DFT results

Compound	Symmetry	System	Functional	Remark	Result
orthorhombic TiNiSi2	Pmmn, No. 59	(1 0 0)-oriented surface, film thickness 7.7 Å	PBEsol	-	density of states within about 0.2 eV of the Fermi level 0.551 states/eV per atom
face-centered cubic platinum	-	(1 1 0)-oriented surface, film thickness 20.8 Å	PBEsol	-	density of states within about 0.2 eV of the Fermi level 1.784 states/eV per atom
cubic Li3In	Fm-3m, No. 225	(1 1 0)-oriented surface, film thickness 4.7 Å	PBEsol	doubtful	density of states within about 0.2 eV of the Fermi level 0.418 states/eV per atom
rock-salt zirconium carbide	Fm-3m, No. 225	(0 0 1)-oriented surface, film thickness 18.7 Å	rVV10	-	density of states within about 0.2 eV of the Fermi level 0.119 states/eV per atom
cubic ScPdZnAl	F-43m, No. 216	(1 1 0)-oriented surface, film thickness 6.8 Å	PBE	-	density of states within about 0.2 eV of the Fermi level 0.642 states/eV per atom
YMnAl	-	(100) film, about 10 Å thick (on the ordered crystal's own axes), with Pb for the outermost Al	PBEsol	-	density of states within about 0.2 eV of the Fermi level 0.950 states/eV per atom; spin polarisation near the Fermi level -29.62 %; largest spin moment on one atom 2.700 μB
orthorhombic cobalt monoboride	Pnma, No. 62	(1 0 0)-oriented surface, film thickness 10.2 Å	PBEsol	doubtful	density of states within about 0.2 eV of the Fermi level 0.545 states/eV per atom
cubic cadmium selenide	Fm-3m, No. 225	(0 0 1)-oriented surface, film thickness 11.3 Å	PBEsol	-	density of states within about 0.2 eV of the Fermi level 0.179 states/eV per atom
rhombohedral TiTaCN	R3m, No. 160	(11-20)-oriented surface, film thickness 4.6 Å	BLYP	-	density of states within about 0.2 eV of the Fermi level 0.493 states/eV per atom
hexagonal NbMoN2	P-6m2, No. 187	(11-20)-oriented surface, film thickness 8.7 Å	PBE	-	density of states within about 0.2 eV of the Fermi level 0.412 states/eV per atom
cubic BeNi	Pm-3m, No. 221	(1 1 0)-oriented surface, film thickness 5.5 Å	WC	-	density of states within about 0.2 eV of the Fermi level 0.426 states/eV per atom
VMoN2	P-3m1	-	LDA	-	density of states within about 0.2 eV of the Fermi level 0.483 states/eV per atom; mean Fermi velocity 4.882 10⁵ m/s
CrFeTe2	P-3m1	(10-10) surface, 13.9 Å film	PBE	-	density of states within about 0.2 eV of the Fermi level 0.750 states/eV per atom; spin polarisation near the Fermi level 12.85 %; largest spin moment on one atom 3.274 μB
C40 HfSn2	-	(0001)-oriented surface, film thickness 10.3 Å	PBEsol	-	density of states within about 0.2 eV of the Fermi level 0.682 states/eV per atom
tetragonal NiRu	P4/mmm, No. 123	(1 0 1)-oriented surface, film thickness 12.7 Å	AM05	-	density of states within about 0.2 eV of the Fermi level 1.572 states/eV per atom
rock-salt HfN	Fm-3m	-	PBE	-	density of states within about 0.2 eV of the Fermi level 0.316 states/eV per atom; mean Fermi velocity 10.58 10⁵ m/s
orthorhombic PtPdSi2	Pmn21, No. 31	(0 1 0)-oriented surface, film thickness 11.1 Å	PBEsol	-	density of states within about 0.2 eV of the Fermi level 0.307 states/eV per atom
WP2	Cmc21	(010) surface, 5.6 Å film	revPBE	-	density of states within about 0.2 eV of the Fermi level 0.745 states/eV per atom
orthorhombic WVO4	Cmmm, No. 65	-	PBE	-	density of states within about 0.2 eV of the Fermi level 0.428 states/eV per atom; spin polarisation near the Fermi level 65.87 %; largest spin moment on one atom 1.670 μB
monoclinic WMo2	C2/m, No. 12	-	r2SCAN	-	density of states within about 0.2 eV of the Fermi level 0.485 states/eV per atom
PtSeTe	P3m1	-	PBE+D3(BJ)	-	density of states within about 0.2 eV of the Fermi level 0.335 states/eV per atom
RhCo	-	slab model of the (100) surface, thickness ≈ 8 Å, indexed as {0001} in the underlying hexagonal cell, Ru substituted for the outermost Co	AM05	-	density of states within about 0.2 eV of the Fermi level 1.551 states/eV per atom; spin polarisation near the Fermi level 6.99 %; largest spin moment on one atom 1.336 μB
rhombohedral Ti3N2	R-3c, No. 167	(0001)-oriented surface, film thickness 9.5 Å	r2SCAN	-	density of states within about 0.2 eV of the Fermi level 0.728 states/eV per atom
orthorhombic Ti2SiGe	Pmn21, No. 31	-	LDA (VWN)	-	density of states within about 0.2 eV of the Fermi level 0.321 states/eV per atom
Fe3Ge	-	(111) film, about 8 Å thick, with Ni for the outermost Fe	PBE	-	density of states within about 0.2 eV of the Fermi level 1.071 states/eV per atom; spin polarisation near the Fermi level -68.58 %; largest spin moment on one atom 2.163 μB
NbWS4	Pm	-	PBEsol	-	density of states within about 0.2 eV of the Fermi level 0.437 states/eV per atom
SnBi	-	(001) film, about 10 Å thick, with Zn for the outermost Sn	r2SCAN	doubtful	density of states within about 0.2 eV of the Fermi level 0.542 states/eV per atom
bcc molybdenum	-	(1 1 1)-oriented surface, film thickness 5.5 Å	revPBE	-	density of states within about 0.2 eV of the Fermi level 1.274 states/eV per atom
body-centered cubic strontium	-	(1 1 0)-oriented surface, film thickness 9.9 Å	PBEsol	doubtful	density of states within about 0.2 eV of the Fermi level 1.106 states/eV per atom
tetragonal Zr2TiN3	I4/mmm, No. 139	(0 0 1)-oriented surface, film thickness 13.5 Å	r2SCAN+rVV10	-	density of states within about 0.2 eV of the Fermi level 0.364 states/eV per atom
rhombohedral nickel germanide	R-3m, No. 166	(11-20)-oriented surface, film thickness 8.4 Å	PBEsol	-	density of states within about 0.2 eV of the Fermi level 0.592 states/eV per atom
tetragonal AlIn	P4/mmm, No. 123	(1 0 1)-oriented surface, film thickness 10.3 Å	PBE	-	density of states within about 0.2 eV of the Fermi level 0.479 states/eV per atom